According to rev-vdW-DF2, Zr(CH3)2 adsorbed on Al-terminated D023-ZrAl3(110) (remark: this method missed its lab check) has an energy of formation from Zr(s), CH4(g) and H2(g) of 0.25 eV.
At the PBEsol (partly with r²SCAN force constants) + T-matrix and Boltzmann transport level, C on Zn's site in zinc-blende ZnSe (F-43m) (neutral, 1e20 defects/cm³) (remark: the same calculation in r2SCAN missed its lab check; from a small supercell, whose images affect the defect strongly) shows a κL reduction at 300 K of 42 % and a Δ(1/κ) at 300 K of 40 m K/kW.